Calculated properties

| crystal | system | theory | remark | result |
|---|---|---|---|---|
| a-InGaZnO4 | In atom (neighbours O at 2.11, 2.12, 2.16, 2.18, 2.30 and 2.41 Å; nearest metal Ga at 3.00 Å; 2.46 Å from the defect) at interstitial H (charge +1; as a hydroxyl; nearest metals Zn at 2.3 Å, Zn at 2.5 Å, In at 2.5 Å, In at 2.6 Å and In at 2.8 Å) | LAK ΔSCF on r2SCAN geometries | not checked against measurements; a learned potential made the glass; without the cell's charged background, about 0.2 eV higher per unit of positive charge | core-electron binding energy shift ΔCEBE of In 3d from the In mean in the defect-free film -0.22 eV |
| methylated amorphous SiO2 as a model for SiOCH, with 2.8 Si–CH3 nm⁻² and 1.4 OH nm⁻² | reaction [C4H6O2]H* + RuO4 → [C4H6O2]ORuO2(OH)* at a full inhibitor layer of butanoic acid (bound by nPrCOOH + OH* → C4H7O2* + H2O; 0.7 per nm²), 1.45 nm² periodic slab model | ωB97M-V//r2SCAN+rVV10 | not checked against measurements; one patch of a glass that a learned potential made; the slab may have a lower form | ΔE, separated reactants → adsorbed products -2.25 eV |
| Ru(0001) surface with a monolayer of hydrogen adsorbed at fcc hollow sites | C atom (in C6H16N, which has no bond to the surface; bonded to 3 H and C; one of 3 alike) of reacted NEt3 (turned into C6H16N (with H from the slab, with no bond to the surface)), adsorption density 0.99 nm⁻² | RPBE ΔSCF on r2SCAN+rVV10 geometries | its lab check passed, but had no case like this; other products may be lower; the hole is probably overscreened in this small cell; a charge-transfer final state, so the main line may lie higher | carbon 1s electron binding energy below the Fermi level after calibration against a single experimental peak 286.21 eV |
| freestanding (111)-oriented cubic Fm-3m HfO2 thin film with a thickness of 5 cation layers | at +1.5% biaxial strain, bare, held to its symmetry | one-shot HSE06 on r2SCAN+rVV10 orbitals and geometries | not checked against measurements; keeps its phase only while its symmetry is held; the k-mesh can miss a band edge | mean electron affinity χ of the two faces, referenced to the bulk conduction band minimum 2.34 eV |